Cs3 I1 O1 (space group Pm$\bar{3}$m) / DFT (PBEsol) / hole effective mass (harmonic mean over directions): 0.864 mₑ / Voigt–Reuss–Hill shear modulus: 9.45 GPa / isotropic Young's modulus in the Voigt–Reuss–Hill (VRH) scheme: 23.87 GPa / elastic stiffness c11: 33.98 GPa / elastic stiffness c12: 8.23 GPa
Hf-Ga-Bi compound Hf$_2$GaBi$_3$ (space group P$\bar{4}$m2) / PET-MAD-S 1.6 (machine-learned potential) / E$_{form}$: -0.21 eV per atom